When the reaction Hf(NMe2)4 → C8H23HfN4* + H* (by C-H scission, on the surface's metal atoms; Hf(NMe2)4 = tetrakis(dimethylamido)hafnium) at a full inhibitor layer of (dimethylamino)trimethylsilane (bound by SiMe3(NMe2) → SiC3H9* + C2H6N*; 1.1 per nm²) on Ru(0001)-(2×2)-O (0.25 ML, hcp sites) (cell footprint 1.76 nm²) is calculated with rev-vdW-DF2//r2SCAN+rVV10 (remark: not checked against measurements; the inhibitors move aside, over an unknown barrier), the E_TS − E(separated reactants) is 0.18 eV, the activation barrier from the adsorbed state is 1.03 eV, the change in transition-state energy due to the inhibitor (inhibited − uninhibited, most favorable site on each) is 2.10 eV and the energy of the adsorbed products relative to the separated reactants is -0.95 eV.

We ran optB88-vdW//r2SCAN+rVV10 on the reaction Ru(tmm)(CO)3 → Ru(tmm)(CO)2* + CO* (Ru(tmm)(CO)3 = tricarbonyl(trimethylenemethane)ruthenium) at a full inhibitor layer of phenol (bound by phenol → C6H5O* + ½ H2; 5.6 per nm²) on clean TiN(100) (cell footprint 1.78 nm²) (remark: not checked against measurements; a surface atom is drawn up, over an unknown barrier; from a constrained structure, not a true saddle) and found that its E_TS − E(separated reactants) is 5.53 eV, its activation barrier from the adsorbed state is 6.06 eV and its change in transition-state energy due to the inhibitor (inhibited − uninhibited, most favorable site on each) is 6.11 eV.

We ran r2SCAN+rVV10 on the reaction O-[C10H23Si]* + Ru(EtCp)2 → O-Ru(EtCp)* + [C10H23Si]EtCp (Ru(EtCp)2 = bis(ethylcyclopentadienyl)ruthenium) at a full inhibitor layer of (dimethylamino)dimethyl(octyl)silane (bound by SiMe2(nOct)(NMe2) + H* → SiC10H23* + C2H7N; 2.8 per nm²) on a-SiO₂ (4.1 OH/nm²) (cell footprint 1.45 nm²) (remark: not checked against measurements; a structure isn't fully relaxed; from a constrained structure, not a true saddle; one patch of a glass that a learned potential made; the slab has a lower form) and found that its E_TS − E(separated reactants) is 4.46 eV and its activation barrier from the adsorbed state is 5.54 eV.

When the reaction Ru(tmm)(CO)3 → Ru(tmm)(CO)2* + CO (Ru(tmm)(CO)3 = tricarbonyl(trimethylenemethane)ruthenium) at a full inhibitor layer of aniline (bound by aniline → aniline*; 3.3 per nm²) on a-HfO₂ (F coverage: 6.7 nm⁻²) (cell footprint 1.19 nm²) is calculated with optB88-vdW//r2SCAN+rVV10 (remark: not checked against measurements; from a constrained structure, not a true saddle; one patch of a glass that a learned potential made; the slab has a lower form), the E_TS − E(separated reactants) is 1.72 eV, the activation barrier from the adsorbed state is 2.50 eV and the change in transition-state energy due to the inhibitor (inhibited − uninhibited, most favorable site on each) is 1.15 eV.

We ran rev-vdW-DF2//r2SCAN+rVV10 on the reaction RuO4 → RuO3* + O* at a full inhibitor layer of isopropanol (bound by iPrOH → C3H7O* + ½ H2; 3.4 per nm²) on bare Cu(111) slab (cell footprint 1.48 nm²) (remark: not checked against measurements; the inhibitors move aside, over an unknown barrier) and found that its E_TS − E(separated reactants) is -1.70 eV, its activation barrier from the adsorbed state is 0.88 eV, its change in transition-state energy due to the inhibitor (inhibited − uninhibited, most favorable site on each) is 0.09 eV and its energy of the adsorbed products relative to the separated reactants is -2.34 eV.

We ran r2SCAN+rVV10 on the reaction Mo(NMe2)4 → Mo(NMe2)3* + NMe2* (Mo(NMe2)4 = tetrakis(dimethylamido)molybdenum) at a full inhibitor layer of butanethiol (bound by BuSH → C4H9S* + ½ H2; 6.1 per nm²), less one molecule per cell, on bare W(110) (1.48 nm² cell) (remark: not checked against measurements; from a constrained structure, not a true saddle; its electronic state is in doubt; the reference layer relaxed to a lower form) and found that its E_TS − E(separated reactants) is 6.46 eV, its activation barrier from the adsorbed state is 7.04 eV and its change in transition-state energy due to the inhibitor (inhibited − uninhibited, most favorable site on each) is 11.27 eV.

We ran rev-vdW-DF2//r2SCAN+rVV10 on the reaction N-[C6H12BO2]* + Ru(EtCp)2 → N-Ru(EtCp)* + [C6H12BO2]EtCp (Ru(EtCp)2 = bis(ethylcyclopentadienyl)ruthenium) at a full inhibitor layer of pinacolborane (bound by HBpin + H* → BC6H12O2* + H2; 1.7 per nm²) on amorphous Si3N4 with 4.3 NH2 and 4.3 NH per nm² (1.16 nm² cell) (remark: not checked against measurements; from a constrained structure, not a true saddle; its edge-sharing tetrahedra may be unusually reactive; one patch of a glass that a learned potential made; the slab has a lower form) and found that its E_TS − E(separated reactants) is 5.55 eV and its activation barrier from the adsorbed state is 6.19 eV.

We ran rev-vdW-DF2//r2SCAN+rVV10 on the reaction Mo(PhEt)2 → C16H19Mo* + H* (by C-H scission, on the surface's metal atoms; Mo(PhEt)2 = bis(ethylbenzene)molybdenum) on bare cubic TaN(100), distorted (1.54 nm² cell) (remark: r2SCAN+rVV10 missed its lab check on barriers; a higher saddle may lie on the way; a structure isn't fully relaxed; its electronic state is in doubt; the ideal slab's distortion is peculiar to this cell) and found that its E_TS − E(separated reactants) is -0.65 eV.

We ran optB88-vdW//r2SCAN+rVV10 on the reaction O-H* + HfCl4 → O-HfCl3* + HCl at a full inhibitor layer of (dimethylamino)trimethylsilane (bound by SiMe3(NMe2) + H* → SiC3H9* + C2H7N; 2.8 per nm²) on wurtzite CoO(0001) with 5.7 bridging OH per nm² (a model of cobalt's native oxide) (1.40 nm² cell) (remark: not checked against measurements; from a constrained structure, not a true saddle; the inhibitors move aside, over an unknown barrier; the top may be a constrained point on the way into the layer; this method nearly closes the oxide's gap) and found that its E_TS − E(separated reactants) is 1.22 eV and its change in transition-state energy due to the inhibitor (inhibited − uninhibited, most favorable site on each) is 3.49 eV.

When the reaction [C4H9S]* + MoO2Cl2 → Cl* + [C4H9S]MoO2Cl at a full inhibitor layer of butanethiol (bound by BuSH → C4H9S* + ½ H2; 5.0 per nm²), less one molecule per cell, on Mo(110), with half a layer of O in threefold hollows (2×1) (1.82 nm² cell) is calculated with r2SCAN+rVV10 (remark: not checked against measurements; from a constrained structure, not a true saddle; the products lie above the transition state; the reference layer relaxed to a lower form; the top may be a constrained point on the way into the layer), the E_TS − E(separated reactants) is -0.39 eV.